According to r2SCAN, orthorhombic PdPtInPb (Cmcm) has a density of 13.17 g cm⁻³, an energy relative to the most stable decomposition products of 56 meV atom⁻¹, an E_coh of 4.15 eV/atom and a N(EF) of 0.39 per eV per atom.

At the r2SCAN+U+rVV10 level, orthorhombic Ti₂O₃F₂ (Cmmm) shows a density of 3.39 g cm⁻³ and an energy relative to the most stable decomposition products of 22 meV atom⁻¹.

According to r2SCAN+rVV10, Mg3HfBe2B26 (P1) has a density of 3.43 g cm⁻³, an energy relative to the most stable decomposition products of 94 meV atom⁻¹ and an E_coh of 5.89 eV/atom.

At the r2SCAN level, rhombohedral TiPt₆Sb (R-3m) shows a density of 17.50 g cm⁻³, an E_coh of 5.68 eV/atom and a N(EF) of 0.597 per eV per atom.

At the r2SCAN+rVV10 level, CaPbMgTeO6 (P21) shows a density of 6.76 g cm⁻³, an energy relative to the most stable decomposition products of 14 meV atom⁻¹ and an E_coh of 4.81 eV/atom.

At the r2SCAN+rVV10 level, orthorhombic Li₂AgAs (Cmcm) shows a density of 4.66 g cm⁻³, an energy relative to the most stable decomposition products of 47 meV atom⁻¹ and an E_coh of 2.87 eV/atom.

At the r2SCAN level, K3SiF7 (P4/mbm) shows a density of 2.88 g cm⁻³, an energy relative to the most stable decomposition products of 0 meV atom⁻¹ and an E_coh of 4.54 eV/atom.

According to r2SCAN, pyrochlore LHO (Fd-3m) has a density of 7.93 g cm⁻³, an energy relative to the most stable decomposition products of -70 meV atom⁻¹ and an E_coh of 7.53 eV/atom. Experiment gives it a density of 7.84 g/cm³ (pyrochlore).

According to r2SCAN, Mo4SeS7 (P63mc) has a density of 4.91 g cm⁻³, an energy relative to the most stable decomposition products of 1 meV atom⁻¹ and an E_coh of 4.74 eV/atom.

At the r2SCAN level, RuOs3P8 (P2/m) shows a density of 8.64 g cm⁻³, an energy relative to the most stable decomposition products of -1 meV atom⁻¹ and an E_coh of 5.44 eV/atom.

According to LDA, monoclinic Hf₄HgCd₂TlN₂ (C2/m) has a density of 13.50 g cm⁻³, an energy relative to the most stable decomposition products of 5 meV atom⁻¹ and a N(EF) of 0.37 per eV per atom.

At the r2SCAN level, hexagonal ZnTiV₂N₂ (P6₃/mmc) shows a density of 6.12 g cm⁻³, an E_coh of 5.34 eV/atom and a N(EF) of 0.307 per eV per atom.

According to r2SCAN, tetragonal KV₁₀S₄ (P4/mmm) has a density of 4.59 g cm⁻³, an energy relative to the most stable decomposition products of 72 meV atom⁻¹, an E_coh of 4.63 eV/atom and a N(EF) of 0.75 per eV per atom.

At the r2SCAN+rVV10 level, orthorhombic TaNi₅PoSe (Cmmm) shows a density of 9.81 g cm⁻³, an E_coh of 5.01 eV/atom and a N(EF) of 0.471 per eV per atom.

According to r2SCAN, tetragonal PtInSn (P4/nmm) has a density of 10.69 g cm⁻³, an energy relative to the most stable decomposition products of 14 meV atom⁻¹, an E_coh of 4.32 eV/atom and a N(EF) of 0.31 per eV per atom.

According to r2SCAN, γ′-Ni3Al (Pm-3m) has a density of 7.69 g cm⁻³, an energy relative to the most stable decomposition products of -34 meV atom⁻¹, an E_coh of 4.81 eV/atom and a N(EF) of 0.51 per eV per atom. As measured, Ni3Al (Pm-3m) has a density of 7.4 g/cm³ (L12) and a cohesive energy of 4.62 eV per atom (L1_2).

At the r2SCAN+rVV10 level, tetragonal AlGeAsO₆ (P4₂nm) shows a density of 5.56 g cm⁻³, an energy relative to the most stable decomposition products of -5 meV atom⁻¹ and an E_coh of 5.24 eV/atom.

According to r2SCAN+rVV10, orthorhombic Ba₂Sr₂O(O₂)₃ (Pmma) has a density of 5.10 g cm⁻³, an energy relative to the most stable decomposition products of 64 meV atom⁻¹ and an E_coh of 4.83 eV/atom.

According to r2SCAN, Hf8In2Al2N5 (R-3m) has a density of 11.29 g cm⁻³, an energy relative to the most stable decomposition products of 67 meV atom⁻¹, an E_coh of 6.34 eV/atom and a N(EF) of 0.24 per eV per atom.

At the r2SCAN level, TiPt12In3 (P4/mmm) shows a density of 17.86 g cm⁻³, an energy relative to the most stable decomposition products of 0 meV atom⁻¹, an E_coh of 5.58 eV/atom and a N(EF) of 0.68 per eV per atom.

According to r2SCAN, orthorhombic ordered Ta₁.₅Nb₀.₅Ni (Fmm2) has a density of 13.46 g cm⁻³, an energy relative to the most stable decomposition products of 1 meV atom⁻¹, an E_coh of 6.83 eV/atom and a N(EF) of 0.94 per eV per atom.

At the PBE0 level, trigonal Na₂Ca₁₁Mg₂₁Ga₂O₃₆ (P-3m1) shows a density of 3.68 g cm⁻³ and an energy relative to the most stable decomposition products of 98 meV atom⁻¹.

According to r2SCAN+rVV10, cubic Ac₃BiS₃ (P2₁3) has a density of 7.91 g cm⁻³, an energy relative to the most stable decomposition products of 82 meV atom⁻¹ and an E_coh of 5.44 eV/atom.

At the r2SCAN level, orthorhombic LaNi₂Zn₃ (Amm2) shows a density of 7.74 g cm⁻³, an energy relative to the most stable decomposition products of 54 meV atom⁻¹, an E_coh of 3.26 eV/atom and a N(EF) of 0.89 per eV per atom.

According to r2SCAN+U, monoclinic YBi₃O₆ (P2/c) has a density of 7.81 g cm⁻³ and an energy relative to the most stable decomposition products of 27 meV atom⁻¹.

At the r2SCAN level, hexagonal Cu₂Re₃N₆ (P6₃/mcm) shows a density of 10.11 g cm⁻³, an energy relative to the most stable decomposition products of 121 meV atom⁻¹, an E_coh of 5.39 eV/atom and a N(EF) of 0.23 per eV per atom.

According to r2SCAN+rVV10, monoclinic CdZnBe₂Te₄ (Pc) has a density of 5.53 g cm⁻³, an energy relative to the most stable decomposition products of 18 meV atom⁻¹ and an E_coh of 3.06 eV/atom.

According to r2SCAN, rhombohedral Zr₄Al₃C₅Bi₂ (R3m) has a density of 6.89 g cm⁻³, an energy relative to the most stable decomposition products of 17 meV atom⁻¹, an E_coh of 6.07 eV/atom and a N(EF) of 0.15 per eV per atom.

According to r2SCAN, (NH4)4KMgZn6In2F21 (P1) has a density of 4.02 g cm⁻³, an energy relative to the most stable decomposition products of 15 meV atom⁻¹ and an E_coh of 3.62 eV/atom.

According to r2SCAN, hexagonal CuAs (P6₃/mmc) has a density of 7.28 g cm⁻³, an energy relative to the most stable decomposition products of 62 meV atom⁻¹, an E_coh of 3.33 eV/atom and a N(EF) of 0.42 per eV per atom.

At the r2SCAN level, orthorhombic Lu₂CrO₆ (P2₁2₁2₁) shows a density of 7.83 g cm⁻³, an energy relative to the most stable decomposition products of 117 meV atom⁻¹ and an E_coh of 6.09 eV/atom.

According to r2SCAN+rVV10, hexagonal MnW₅Se₁₂ (P-62m) has a density of 8.62 g cm⁻³, an E_coh of 4.86 eV/atom and a N(EF) of 0.222 per eV per atom.